First-principles data

RPBE predicts that F solute at the fcc Rh Σ3 (111)[1-10] STGB (coherent twin) (1.33 solute atoms per nm²) (remark: the same calculation in r2SCAN missed its lab check) has a min. E_seg, E(most stable segregation site) − E(most stable site in bulk Rh) of -0.16 eV.